Simulation summary

| compound | method | remark | log10 of the forward rate constant in s⁻¹ (200 °C) | log10 of the forward rate constant in s⁻¹ (300 °C) | log10 of the forward rate constant in s⁻¹ (400 °C) | log10 of the backward rate constant in s⁻¹ (300 °C, per site at unit coverages) |
|---|---|---|---|---|---|---|
| reaction Mo((CH3)3CNH)(NH3)* → Mo((CH3)3CNH)(NH2)* + H* on Mo/N-terminated β-Mo2N(001) | harmonic transition-state theory on rev-vdW-DF2 | this method missed its lab check on barriers; the program warned about an electronic state | 8.3 | 9.0 | 9.5 | -1.8 |